Calculated properties

isolated neutral Zr–Bi atom pair, lowest-energy electronic solution found, head-on encounter, energy as E$_{CM}$
functional: scalar-relativistic MP2
remark: not checked against measurements; lacks spin-orbit coupling, which matters here; less sure, as one determinant describes the pair poorly
distance of closest approach (at 1 eV): 2.151 Å
distance of closest approach (at 3 eV): 2.023 Å
distance of closest approach (at 10 eV): 1.832 Å

Cu substituting for Si at the Σ5 (310)[001] symmetric tilt grain boundary in fluorite CoSi2, 1.12 solutes per nm² of boundary
functional: r2SCAN + Landauer transport
remark: this method missed its lab check on pure metals' clean boundaries; a lower structure may exist; may not be converged
specific resistance added to the clean boundary's: 0.060 fΩ m²
specific resistance: 2.41 fΩ m²
mean electron reflection probability: 65.7 %
Landauer conductance per area: 0.2724 ×10¹⁵ S/m²

gaseous PCl2(NHMe), name: dichloro(methylamino)phosphine
functional: B2GP-PLYP-D3(BJ)//ωB97X-D3(BJ)
remark: not checked against measurements
vertical ionization energy: 9.80 eV
adiabatic ionization energy: 8.75 eV
adiabatic electron affinity (the anion is in loosely held pieces): 1.04 eV
anion vertical detachment energy (the anion is in loosely held pieces): 3.57 eV

unimolecular decomposition AlF$_{2}$Cl⁻ → F⁻ + AlFCl in vacuum
functional: ωB97M-V//ωB97X-D3(BJ)
remark: not checked against measurements
dissociation energy at 0 K: 4.28 eV

rock-salt zirconium nitride, chlorine incorporated on the nitrogen sublattice
functional: PBEsol
remark: not checked against measurements
isotropic principal value of the elastic dipole (positive if it expands the crystal): 18.0 eV

amorphous indium gallium oxide (In:Ga = 1:5 in atomic ratio) with interstitial oxygen, peroxo species when q = 0, r(O–Ga) = 1.91, 2.04 Å and, for the partner atom, r(O′–Ga) = 2.08, 2.21 Å
functional: HISS
remark: a learned potential made the glass; not checked against measurements, and a related check on crystals missed; a single hole may be bound too weakly; one site in one model; includes a lasting rearrangement of the glass
effective correlation energy U: -0.65 eV

Rh(111) with a terrace Br coverage of 1.0 nm⁻², etch step *RhBr + *Br → RhBr2(g) (the Rh is an adatom, and takes Br from the terrace), lateral cell area of 0.99 nm²
functional: rev-vdW-DF2//r2SCAN+rVV10
remark: not checked against measurements; its electronic state is in doubt; r2SCAN+rVV10's magnetism here may be an artefact; the open-shell product is less sure; the saddle may be that of another motion
overall barrier (largest rise from any state to a later one, desorption included): 4.82 eV

gas-phase ion-pair formation e⁻ + AsH2(OMe) → AsH2⁻ + OCH3⁺ (rearranged) + e⁻
functional: B2GP-PLYP-D3(BJ)//ωB97X-D3(BJ)
remark: not checked against measurements
thermochemical threshold energy at 0 K: 8.88 eV

the gas-phase dissociative electron attachment e⁻ + HfCl3(NEtMe) → HfCl2(NEtMe) + Cl⁻
functional: B2GP-PLYP-D3(BJ)//ωB97X-D3(BJ)
remark: not checked against measurements
thermochemical threshold energy at 0 K: 1.87 eV

amorphous indium gallium oxide with an atomic In:Ga ratio of 3:1, O atom (bonded to 3 In and 1 Ga at 1.89 to 2.33 Å), undefected host, quenched structure no. 3
functional: LAK on r2SCAN geometries
remark: such values missed their lab check; a learned potential made the glass
quadrupole coupling C_Q of ¹⁷O: 1.98 MHz

N$_{2}$* → 2 N* on CN-precovered Mo(110) (5.3 CN/nm²), simulation cell of 1.12 nm² in the surface plane
functional: optB88-vdW//rev-vdW-DF2
remark: not checked against measurements; the layer rearranges into a higher form than its reference, and a lower one may exist
reaction energy (each species adsorbed separately): -2.04 eV

the gas-phase dissociative electron attachment e⁻ + isoprene → CH2CHC(CH2)2⁻ + H, parent molecule: 2-methyl-1,3-butadiene
functional: PBE0-D3(BJ)//ωB97X-D3(BJ)
remark: not checked against measurements
thermochemical threshold energy at 0 K: 3.08 eV